First-principles data

* tetragonal KNaSe in P4/nmm, #129: MS2 calculated electronic band gap 2.66 eV
* trigonal Nb2ZrSeTe5 in P3m1, #156: r2SCAN+D3(BJ) electronic density of states near the Fermi level (within about 0.2 eV) 0.609 states/eV per atom
* monoclinic Mg8TiSi3Se16 in Pm, #6: SOGGA directionally averaged hole effective mass (harmonic mean) 0.737 m₀
* La3Li3Bi4 in I-43d: MACE-MPA-0 (machine-learned potential) mean atomic volume 27.0 Å3/atom